ZnGaInO₄ (space group P2/m, monoclinic), aluminum–nitrogen defect pair (AlGa–NO), ordered cations, ground-state configuration in each charge state by HSE06 (remark: the pair may not be bound; not checked against measurements) -> lowest principal elastic dipole moment at charge -1 and E_F = E_v (positive sign: defect expands the lattice) -3.0 eV, median eigenvalue of P_ij for q = -1 and E_F = E_v (positive = lattice expansion) -2.0 eV, maximum eigenvalue of the elastic dipole tensor P_ij for q = -1 and E_F = E_VBM (positive = expansive) 0.0 eV